Calculated properties

[rev-vdW-DF2 on r2SCAN+rVV10 geometries] one Sc atom on a free-standing trigonal-prismatic (1H) WS2 monolayer with two adjacent S top-bottom pairs missing (remark: the same calculation in r2SCAN+rVV10 missed its lab check): binding energy at the most stable site, relative to the free atom (positive = bound) = 4.83 eV, saddle-point energy for passing through, measured from the free-atom limit = -1.62 eV, lowest-energy-site energy with respect to an adatom on the pristine monolayer = -3.02 eV, ΔE_TS for passing through the sheet (ref. adatom on pristine sheet) = 0.20 eV
[scalar-relativistic ωB97M-V] pair of neutral Cu and Ir atoms in vacuum, lowest state found, E(AB) − E(A) − E(B) (remark: not checked against measurements; lacks spin-orbit coupling, which matters here): V(r = 1.6 Å) = 7.850 eV, V(r = 1.8 Å) = 1.507 eV, V(r = 2 Å) = -1.086 eV, V(r = 2.2 Å) = -1.963 eV
[HSE06 on r2SCAN+rVV10 geometries] rutile modification of TiO2, (101)-oriented film under -1% biaxial strain, space group P21/c (remark: not checked against measurements): calculated band gap = 3.42 eV
[r2SCAN + Boltzmann transport] TaN-capped hcp Ru(10-10) with a thin, melt-quenched cap, overlayer of 43 atoms/nm², averaged over 2 samples, substrate cut with a first interlayer spacing of 0.78 Å, surface cell area 92 Å² (remark: this method missed its lab check; a learned potential made the layer): fraction of drift momentum lost in surface scattering, 1 - p (0 if specular) = 0.722, current-direction-averaged slope of film resistivity versus inverse thickness per surface, thick-film limit = 4.88 μΩ cm nm, thickness-normalized surface resistivity contribution, Δρ·t per surface, thick film, [1-210] current direction = 6.34 μΩ cm nm, thickness-normalized surface resistivity contribution, Δρ·t per surface, thick film, [0001] current direction = 3.42 μΩ cm nm
[B2GP-PLYP-D3(BJ)//ωB97X-D3(BJ)] gas-phase dissociative electron attachment e⁻ + GaEt2Cl → GaEt2⁻ + Cl (remark: not checked against measurements): thermochemical onset at 0 K = 3.71 eV
[BEEF-vdW on rescaled rev-vdW-DF2 geometries] interstitial H in the Mo(110) subsurface, 1.8 hydrogen atoms per nm², in the most stable of the sites lying 2.15 to 4.3 Å under the surface (remark: the same calculation in rev-vdW-DF2 missed its lab check on pure metals): incorporation energy of H with μ_H = ½ E(H2) (gas-phase molecule, negative if exothermic) = 0.77 eV, relative energy (on-surface hydrogen taken as zero) = 1.33 eV
[PBEsol ΔSCF on r2SCAN+rVV10 geometries] hydroxylated (-111) surface of monoclinic HfO2 with 2.3 terminal and 2.3 bridging OH groups per nm², surface O atom (bonded to 3 Hf, and to Hf of the adsorbate; 1.3 Å below the adsorbate-free surface's top heavy atom) beside the adsorbed product of the step O-Hf(NMe2)3* → O-HfH(NMe2)2* + MeN=CH2 (earlier: Hf(NMe2)4 binds at O-H and loses NMe2 as HNMe2), adsorbate coverage of 0.76 per nm² (remark: its lab check passed, but had no case like this; the product may have lower forms): O 1s binding energy (referenced to the vacuum level of the adsorbate-free surface, calibrated to one measured line) = 535.33 eV, binding energy offset of the oxygen 1s photoemission peak from the substrate's own peak = -0.02 eV
[PBE0-D3(BJ)//ωB97X-D3(BJ)] the gas-phase ion-pair formation e⁻ + GeMe2(vinyl) → GeMe(vinyl)⁺ + CH3⁻ + e⁻ (remark: not checked against measurements): thermochemical onset at 0 K = 9.85 eV
[PBEsol ΔSCF on r2SCAN+rVV10 geometries] bare (111)-oriented copper surface, Cl atom (bonded to Si) of intact adsorbed SiH3Cl, adsorbate coverage of 1.14 per nm² (remark: its lab check passed, but had no case like this; at best metastable, as a reacted form is lower): binding energy of the Cl 2p3/2 photoemission line (zero at the Fermi level, calibrated using one measured line) = 199.10 eV
[HSE06 on r2SCAN geometries] silicon carbide (SiC) (P6_3mc, #186), (0001) stacking fault (1,2), 4H polytype, stacking in Zhdanov notation, counted towards the silicon face: electron potential energy discontinuity at the fault, positive if higher on the cation-face side = 0.061 eV
[B2GP-PLYP-D3(BJ)//ωB97X-D3(BJ)] electron-impact dissociative attachment of CoClBr2 gas forming CoBr2 and Cl⁻ (remark: not checked against measurements): thermochemical onset at 0 K = -1.73 eV
[HSE06 on r2SCAN geometries] amorphous indium gallium zinc oxide with an atomic ratio of In:Ga:Zn = 5:1:6, O atom (bonded to 2 In and 2 Zn at 2.04 to 2.29 Å), quenched sample no. 3, free of defects (remark: such values missed their lab check; a learned potential made the glass): ¹⁷O quadrupole coupling constant (C_Q) = 4.06 MHz
[rev-vdW-DF2] NH2NH adsorbed on Ir(111) precovered with 7.8 F per nm², 1.03 nm² cell (remark: this method missed its lab check on clean surfaces): formation energy referenced to gas-phase NH3 and H2 = -0.86 eV, change in adsorption energy relative to the clean surface (positive = weaker binding) = -1.21 eV
[r2SCAN meta-GGA] polar Pca2₁ Hf0.5Zr0.5O2 containing Sc on 6.25% of cation sites together with compensating O-site vacancies on 1.56% of O sites, Hf15Zr15Sc2O63 SQS (one configuration), (111) film, in-plane strain -2% biaxial, single domain, long axis labelled 1, polarization axis labelled 3 with its sense taken from the fluorite parent (remark: not checked against measurements): e33 piezoelectric coefficient = -1.43 C/m², e31 piezoelectric coefficient = -1.01 C/m², e32 piezoelectric coefficient = -1.55 C/m², e15 piezoelectric coefficient = -0.13 C/m², e24 piezoelectric coefficient = 0.72 C/m²
[harmonic transition-state theory on rev-vdW-DF2] (CH3)3CN(ads) → CH3C(CH3)CH3(ads) + N(ads) on Si-terminated tetragonal WSi2(112) (remark: this method missed its lab check on barriers; the saddle is mainly another motion than the bond's breaking): log₁₀ of the forward rate constant k_f (s⁻¹) at 200 °C = -0.2, log₁₀ of the forward rate constant k_f (s⁻¹) at 300 °C = 2.4, log₁₀ of the forward rate constant k_f (s⁻¹) at 400 °C = 4.2, log10 of the reverse rate coefficient in s⁻¹ per surface site at 300 °C, for unit coverages of the reacting species = -4.4
[PBEsol ΔSCF on r2SCAN+rVV10 geometries] amorphous Al2O3 surface at a coverage of 7.2 OH per nm², F atom (in ClF; bonded to Cl) of reacted ClF3 (split into ClFO (with O from the slab, with no bond to the surface) and 2 × F (on Al)), adsorbate coverage of 0.90 per nm² (remark: not checked against measurements; one small patch, and a learned potential made the glass; the surface is metastable, as it has a lower form; other products may be lower; less sure, as electrons probably drifted into a level that the hole pulls down): F 1s binding energy shift relative to the average over inequivalent F atoms bonded to Cl in gas-phase ClF3 = -2.56 eV
[r2SCAN+rVV10] isolated Ti atom on a suspended pristine 1H-MoSe2 monolayer, at the minimum-energy position (remark: a lower state that displaces an atom of the sheet isn't counted): perpendicular distance from the mid-plane of the sheet = 0.00 Å, q_Bader(Ti) = 1.30 e, Hirshfeld spin population of Ti, N↑ − N↓ = 0.00 μ_B, total magnetic moment = 0 μ_B, d_min(Ti–Mo) = 2.37 Å, d_min(Ti–Se) = 2.54 Å
[RPBE//r2SCAN+rVV10] H-Si(100) surface (2×1, 1 H on each dimer atom), etch step (*Si)2(*SiH)SiF + HF(g) → (*Si)2SiF2 + *SiH2 (HF breaking the Si-Si dimer bond; doped with P; P in place of a subsurface Si, two bonds from the site), supercell cross-section 1.18 nm² (remark: not checked against measurements; a state is metallic, and so sensitive to the k-mesh; for very heavy doping, and the dopant's effect is uncertain by about 0.1 eV): product energy relative to the separated reactants = -0.81 eV
[harmonic transition-state theory on RPBE//rev-vdW-DF2] reaction Ru(Me-amd)2(CO)2* → Ru(CH3NC(CH3)NCH2)(Me-amd)(CO)2* + H* on Ru(0001) precovered with 5.0 O per nm², 1.59 nm² cell, Me-amd: N,N'-dimethylacetamidinate (remark: may be too fast, as any rise to the separated fragments isn't counted; the reactant is unbound in this method, so this means little): log₁₀ of the forward rate constant k_f (s⁻¹) at 200 °C = 6.5, log₁₀ of the forward rate constant k_f (s⁻¹) at 300 °C = 7.7, log₁₀ of the forward rate constant k_f (s⁻¹) at 400 °C = 8.5
[RPBE] tantalum segregated at the Mo(110)∥Si-terminated 3C-SiC(111) coincidence interface, one solute per 0.84 nm² of interface, lattice-matched at 6:5 surface cells with a 19.5° twist, mismatch strain of 2.3% and 0.2% taken up by SiC (remark: not checked against measurements; an idealized interface, with no sites tried inside the SiC): segregation energy at the most stable site, relative to a substitutional site in bulk Mo (negative = favorable segregation) = -0.08 eV
[r2SCAN on HSE06 geometries] zinc-blende Si0.5Ge0.5, Si-site P neighboring H in an interstitial position, an ordered alloy, charge +1, spin 1/2, about C3v symmetry, nucleus: Ge with 4 Si at 2.39 to 2.40 Å, 3.62 Å from the atom with the most spin, mean of 3 alike (remark: this charge is never the stable one; the isotropic part lacks core polarization): ⁷³Ge isotropic HF parameter a = -11.5 MHz, b(⁷³Ge) (hyperfine tensor with A∥ = a + 2b) = -1.06 MHz
[r2SCAN+rVV10 + harmonic transition-state theory on rescaled r2SCAN geometries and vibrations] rhodium (Rh) (Fm-3m, #225), P diffusing interstitially, at 1 bar P2, assuming a dilute solution and no compound formation (remark: not checked against measurements; the small cell strains the saddle, raising its energy): common logarithm of the permeability coefficient in atoms per metre per second at 400 °C = 3.1, common logarithm of the permeability coefficient in atoms per metre per second at 800 °C = 8.6
[PBEsol on HSE06 geometries] wurtzite GaN (P63mc), B on Ga's site next to interstitial N, charge 0, spin 1/2, about Cs symmetry, nucleus: N with 1 N at 1.35 Å, 1 B at 1.50 Å and 1 Ga at 2.17 Å, part of the defect and with the most spin: a_iso(¹⁴N) = 16.3 MHz, ¹⁴N anisotropic hyperfine constant b (A∥ = a + 2b) = 29.1 MHz, ¹⁴N quadrupole coupling constant e²qQ/h = -4.08 MHz, Voronoi atomic spin population ρ = 0.552 electrons
[LC-ωPBE-D3(BJ)/SMD//B3LYP-D4] reaction of H3PO4 with GaCl2(H2O)–AsH2 (model compound for GaAs) that cleaves the Ga–As linkage in aqueous solution, alternative path (not the lowest found) with the incoming ligand adding to the metal first, 3 extra explicit waters, 1 M etchant (remark: this method missed its lab check; the metal has fewer neighbors than in many solids, so may react far more easily than its film; the metal may hold too few waters; ωB97M-V's barriers on metals are below measured ones): ΔG‡(25 °C, largest rise from reactants or any earlier minimum) = 44.0 kJ mol⁻¹